Simulation summary

Calculations on the (110) surface plane of IrCrVSi in F-43m (d_slab = 4.1 Å) with PBEsol+DMFT yield a largest local d moment surviving at long times in the paramagnet of 2.060 μ_B and a max. instantaneous d moment of 2.817 μ_B.
With PBEsol+DMFT, we obtain for AlNiCu2Te4 in I-42m a largest local d moment surviving at long times in the paramagnet of 0.298 μ_B, a max. instantaneous d moment of 1.029 μ_B and a quasiparticle mass enhancement of 1.379.
With PBEsol+DMFT, we obtain for CrTaN in P31m a largest local d moment surviving at long times in the paramagnet of 0.476 μ_B, a max. instantaneous d moment of 2.072 μ_B and a quasiparticle mass enhancement of 1.403.
Calculations on CoRuCaSi2 in I-4m2 with PBEsol+DMFT yield a largest local d moment surviving at long times in the paramagnet of 0.097 μ_B, a max. instantaneous d moment of 1.383 μ_B and a quasiparticle mass enhancement of 1.163.
Calculations on GaCo2Ta in Fm-3m with PBEsol+DMFT yield a largest local d moment surviving at long times in the paramagnet of 0.471 μ_B, a max. instantaneous d moment of 1.451 μ_B and a quasiparticle mass enhancement of 1.831.
Calculations on the (110) surface of ScHfRhCo in F-43m (8.9 Å film) with PBEsol+DMFT yield a largest local d moment surviving at long times in the paramagnet of 0.283 μ_B, a max. instantaneous d moment of 1.471 μ_B and a quasiparticle mass enhancement of 1.273.
With PBEsol+DMFT, we obtain for PdPtFe4 in F-43m a largest local d moment surviving at long times in the paramagnet of 1.993 μ_B and a max. instantaneous d moment of 2.454 μ_B.
Calculations on Co5Fe3 in I4/mmm with PBEsol+DMFT yield a largest local d moment surviving at long times in the paramagnet of 1.628 μ_B, a max. instantaneous d moment of 2.299 μ_B and a quasiparticle mass enhancement of 2.732.
With PBEsol+DMFT, we obtain for Al2W3Ti3C4 in P3m1 a largest local d moment surviving at long times in the paramagnet of 0.060 μ_B and a max. instantaneous d moment of 1.562 μ_B.
With PBEsol+DMFT, we obtain for a neutral Mn vacancy (site 2 of 2) in RuMn3S6 in R-3 (30-atom cell) (remark: not the ground state) a largest local d moment surviving at long times in the paramagnet of 2.827 μ_B and a max. instantaneous d moment of 3.142 μ_B.
With PBEsol+DMFT, we obtain for Al3Cu2Co in P3m1 a largest local d moment surviving at long times in the paramagnet of 0.329 μ_B and a max. instantaneous d moment of 1.388 μ_B.
Calculations on ZnRuBa2N in P4/mmm with PBEsol+DMFT yield a largest local d moment surviving at long times in the paramagnet of 0.078 μ_B and a max. instantaneous d moment of 1.468 μ_B.